DFT results

Q: What does r²SCAN give for Na5Mg3Mn2Se10 (C2/m) (remark: the magnetic order is undecided)?
A: The magnetic moment is 0.3 μB per atom.

Q: What does r²SCAN+rVV10 give for Li2PdI4 (I4/m)?
A: The volume is 32 Å³ per atom.

Task: estimate the PBE result for RbAlF4 (P6222).
Answer: density 2.04 g/cm³ and cohesive energy 4.78 eV/atom

Q: What does PBE linear response, Monte Carlo give for Mn6Ru2Cu (I4/mmm) (transition: Néel)?
A: The Néel temperature by linear response is 656 K.

Task: estimate the r²SCAN result for CoAl3O6 (R3).
Answer: shear modulus 163.6 GPa and Young's modulus 405 GPa

Task: estimate the PBEsol result for Ti6PtGe (Pm-3).
Answer: volume 15 Å³ per atom

Task: estimate the r²SCAN result for Na2TiCl4 (Pbam).
Answer: calculated band gap 1.0 eV

Task: estimate the r²SCAN result for LiSr2AlGe2 (Pmmn).
Answer: magnetic moment 0.0 μB per atom

Task: estimate the r²SCAN result for ScOsB2 (Pnma).
Answer: volume 11 Å³ per atom

Q: What does r²SCAN+U give for CdNi2F9 (P1)?
A: The calculated band gap is 0.7 eV.

Q: What does PBE give for VZn3 (Pm-3m)?
A: The calculated band gap is 0.0 eV.

Task: estimate the r²SCAN result for Ba2Mn3FeAs4 (Pmma).
Answer: magnetic moment 0.0 μB per atom

Q: What does r²SCAN give for MnIrP (F-43m)?
A: The volume is 14 Å³ per atom.

Q: What does r²SCAN+rVV10 give for RbLi4Br5 (Cc)?
A: The volume is 28 Å³ per atom.

Q: What does r²SCAN give for BaSc2OF6 (P4/mbm)?
A: The bulk modulus is 93 GPa.

Q: What does PBEsol give for NiV5Se8 (P21/m)?
A: The volume is 18 Å³ per atom.

Task: estimate the r²SCAN result for Fe11Co3Ir2 (Pm-3m).
Answer: density 10.09 g/cm³, energy above competing phases 15 meV/atom, cohesive energy 5.14 eV/atom and states at Fermi level 0.41 per eV per atom

Task: estimate the r²SCAN result for Ca2PF (Pmmn).
Answer: electron mass in the lightest direction 0.24 mₑ, electron mass in the heaviest direction 5.42 mₑ, density-of-states mass of the electrons 0.61 mₑ, electrons' distance to the next band at their edge 0.31 eV, electrons' least distance to the next band, among the states near their edge 0.24 eV and distance from the electrons' edge to the other spin's 0.00 eV

Q: What does r²SCAN+rVV10 give for NiTa2Se4 (P3m1)?
A: The magnetic moment is 0.0 μB per atom.

Q: What does r²SCAN give for GdAu2 (Cmcm)?
A: The volume is 22 Å³ per atom.

Task: estimate the PBE result for Tl2ThCl6 (P-3m1).
Answer: density 4.32 g/cm³ and cohesive energy 3.81 eV/atom

Task: estimate the HSE06+D3 result for (PCl3)(BrCl) (Cm).
Answer: calculated band gap 3.7 eV

Task: estimate the r²SCAN result for Cs3RbSn4 (R3m).
Answer: formation energy -0.2 eV per atom

Q: What does r²SCAN+rVV10 give for Au3NbTe4 (P-42m)?
A: The density is 8.88 g/cm³, the energy above competing phases is 88 meV/atom and the cohesive energy is 3.69 eV/atom.